Calculated properties

formula; symmetry; system; method; remark; result
(001) TiV3 surface; P4/nmm, #129; -; RPBE; -; "adsorption energy of O by RPBE -3.04 eV; adsorption energy of CO by RPBE -3.17 eV; adsorption energy of O less that of CO by RPBE 0.13 eV"
InAlSe3; P61, #169; neutral aluminum monovacancy (V(Al)); r²SCAN; -; change of the net moment by a vacancy 1 μB
Zr4CN3; C2/m, #12; -; r2SCAN, for its lowest face; -; "surface energy 1.63 J/m²; work function 2.36 eV"
Hf3SnO8; P2, #3; -; HSE; without LO-TO splitting; highest zone-center phonon frequency 778 cm-1